DFT results

With PET-MAD, by classical dynamics, we obtain for Li2SrSiO4 (I-42m) (element: Li, temperature: 1200, vacancies: 2) (remark: an upper limit) a base-10 logarithm of the lithium tracer diffusivity D* (or its upper bound) at 1200 K and 2% vacancies on the Li sublattice, by MD using a universal MLIP of -7.19 cm²/s and a log σ_ion (or upper bound) for Li from uMLIP MD at T = 1200 K and 2% Li-site vacancy concentration of -2.68 S/cm.